Calculated properties

Q: What does DD-r²SCANH give for trigonal Sc2InGaN4 (P3m1, trigonal) (+1.6% [0001] uniaxial strain, lateral dimensions fixed)?
A: The calculated direct band gap is 2.563 eV.

Task: estimate the r²SCAN result for orthorhombic Si4C3Ge (Pmm2, orthorhombic) (pressure: 12 GPa).
Answer: softest optical mode frequency at q = 0 (negative if unstable) 149.5 cm⁻¹

Q: What does r²SCAN give for rhombohedral SnGe4Se4Te (R3m, rhombohedral) (under biaxial strain of +1.5% in the (0001) plane)?
A: The softest optical mode frequency at q = 0 (negative if unstable) is 32.24 cm⁻¹.

Q: What does PBEsol give for orthorhombic KTe (dipotassium ditelluride) (Pbam, orthorhombic) (in the RbTe lattice) (remark: doubtful)?
A: The average high-frequency dielectric constant is 7.040 and the directionally averaged long-wavelength refractive index is 2.653.